Compound; Space group; System; Method; Remark; a_iso(¹¹B) [MHz]; ¹¹B anisotropic hyperfine constant b (A∥ = a + 2b) [MHz]
BN; F-43m; Mg on B's site next to Mg on B's site, charge 0, spin 1, about C2v symmetry, nucleus: B with 4 N at 1.50 to 1.63 Å, 3.44 Å from the atom with the most spin, mean of 2 alike; HSE06 hybrid DFT; "probably depends on the cell's size; in a test radical the isotropic part was over 25% off the all-electron value"; -5.83; 0.44